Simulation summary

Task: estimate the GGA-PBE result for triclinic Na$_4$WO$_5$ in P$\bar{1}$.
Answer: calculated bandgap 3.5 eV

Task: estimate the r2SCAN+D3 result for tetragonal RbSb$_4$F$_{13}$ in I4/m.
Answer: ΔE$_f$ -2.5 eV per atom